Simulation summary

| crystal | symmetry | case | experiment | functional | remark | result |
|---|---|---|---|---|---|---|
| orthorhombic Li3 Nb1 O4 | No. 44 | - | - | HSE06+BSE | - | Eb (lowest direct exciton) 1.371 eV; E_opt (first bright exciton) 3.741 eV; n(589 nm) with excitonic effects 1.667 |
| ZnCN2 | I-4m2 | - | - | HSE06+BSE | - | Eb (lowest direct exciton) 0.659 eV; E_opt (first bright exciton) 4.322 eV; n(589 nm) with excitonic effects 1.961 |
| tetragonal YNbO4 | No. 88 | - | - | HSE06+BSE | - | Eb (lowest direct exciton) 0.949 eV; E_opt (first bright exciton) 5.014 eV; n(589 nm) with excitonic effects 2.191 |
| monoclinic Ge1 H6 K2 Si1 | No. 6 | - | - | HSE06+BSE | - | Eb (lowest direct exciton) 0.636 eV; E_opt (first bright exciton) 2.609 eV; n(589 nm) with excitonic effects 2.459 |
| CsKSb2O4 | C2 | - | - | HSE06+BSE | - | Eb (lowest direct exciton) 0.949 eV |
| orthorhombic B1 Cl1 Se1 | No. 38 | uniaxial [010] strain of -1% | - | HSE06+BSE | - | Eb (lowest direct exciton) 0.974 eV; E_opt (first bright exciton) 1.923 eV |
| trigonal Br6 La1 Na1 Sr1 | No. 143 | - | - | G0W0+BSE | doubtful | Eb (lowest direct exciton) 0.952 eV; E_opt (first bright exciton) 5.686 eV; n(589 nm) with excitonic effects 1.936 |
| cristobalite-type AlPO4 | No. 82 | - | AlPO4 (berlinite, P3121): refractive index = 1.524 (mean of ordinary and extraordinary indices, wavelength not clearly stated) | HSE06+BSE | - | Eb (lowest direct exciton) 1.547 eV; n(589 nm) with excitonic effects 1.547 |